DFT results

Calculations on CrMn2AlB4 (space group Pmmm) with PBEsol yield a ΔE$_{f}$ of -0.49 eV per atom. Calculations on phosphorus(V) oxide (space group P6$_{3}$/mmc) with rev-vdW-DF2 (remark: doubtful) yield a directional harmonic mean hole mass ⟨1/m$_{h}$*⟩⁻¹ of 1.991 m0. With HSE06, we obtain for CdBaSeTe (space group R3m) a mean atomic volume of 32.2 Å³ per atom. With r²SCAN, we obtain for Ti3VC3 (space group Cmcm) an incompressibility of 216 GPa. With LAK, we obtain for VCsAs$_{2}$O$_{7}$ (space group C2) a largest single-site spin moment (m$_{max}$) of 1.859 μ_B. Calculations on C$_{6}$H$_{4}$S$_{4}$ (space group P2$_{1}$/c) with r2SCAN+D3(BJ) yield a shortest S–neighbor distance in the first coordination shell of 1.736 Å and a longest S–neighbour distance in the first coordination sphere of 1.755 Å. Calculations on In$_{4}$Pd$_{2}$Sc$_{3}$ (space group P-6) with rev-vdW-DF2 yield a density of states N(E) averaged over approximately E$_{F}$ ± 0.2 eV of 0.389 states/eV per atom. Calculations on SnInAu$_{2}$ (space group R3m) with MACE-MPA-0 (machine-learned potential) yield an incompressibility of 53 GPa. Calculations on C$_{7}$BrF$_{4}$N (space group Pna2$_{1}$) (P = 3 GPa) with HSE06+D3 yield a calculated minimum direct energy gap of 4.051 eV and a directional harmonic mean hole mass ⟨1/m$_{h}$*⟩⁻¹ of 2.212 m0. With MS2, we obtain for CoVGe (space group Pnma) (remark: doubtful: the average over energy may be far from the value at the Fermi level itself, and can even change the other way) a density of states N(E) averaged over approximately E$_{F}$ ± 0.4 eV of 0.710 states/eV per atom. Calculations on Y$_{4}$La (space group I4/m) with HSE06 yield a calculated electronic band gap of 0.00 eV. Calculations on C$_{5}$H$_{11}$NO$_{2}$ (space group P2$_{1}$/c) with LDA (remark: doubtful) yield a directional harmonic mean hole mass ⟨1/m$_{h}$*⟩⁻¹ of 4.801 m0.